Simulation summary

| Crystal | Space group | System | Method | Result |
|---|---|---|---|---|
| CoNiSi2 | P21 | - | r²SCAN | shortest distance between two atoms 2.295 Å |
| tetragonal Ag4 Al1 Sc5(110) surface | P4/mmm | 7.2 Å thin film | r²SCAN+D3(BJ) | work function 3.7 eV |